{"formula": "(101)-oriented alpha-cristobalite SiO2 with 4.9 Q3 Si-OH surface sites per nm²", "case": "band of the torsion of OH bonded to Hf (one mode per cell) at the reacting site after the step Hf-O-H* + Hf(NMe2)4 → Hf-O-Hf(NMe2)3* + HNMe2 (earlier: HfCl4 binds at O-H and loses Cl as HCl, then H2O replaces the grafted group's Cl with OH, releasing HCl (three times)), A_cell = 1.6 nm²", "xc": "rev-vdW-DF2", "remark": "not checked against measurements; the product may have lower forms; less sure, as it couples to atoms that were held", "IR intensity per cell with the field normal to the surface [km/mol]": 8.8}
{"formula": "corundum (aluminum oxide)", "case": "Hf substitutional on Al (HfAl), neutral charge state with 1 unpaired electron", "xc": "PBEsol (partly with r²SCAN force constants) + T-matrix", "remark": "not checked against measurements; leaves out scattering by the defect's spin or reorientation; the force constants are rough; sensitive to a small gap between the defect's levels", "lowest frequency of resonant phonon scattering, identified from phase shifts, sharp or broad [THz]": 3.1}